formula	symmetry	theory	result
Zn₂InSb₂	Fmm2	hybrid DFT (HSE06)	density of states within about 0.2 eV of the Fermi energy 0.228 states/eV per atom
Cu2ZnGeSTe3	Cm	BLYP	density of states within about 0.2 eV of the Fermi energy 0.071 states/eV per atom
VCrGaC	P6₃mc	DFT-LDA	formation energy -0.40 eV per atom
C₄₈H₂₀I₄	P1̄	rVV10	crystallographic density Dx 2.184 g/cc; average nearest-neighbor distance 1.271 angstrom; lattice parameter a 4.087 angstrom; b-axis length 14.55 angstrom; c-axis lattice parameter 15.97 angstrom; average distance from the I site to its first coordination shell 2.121 angstrom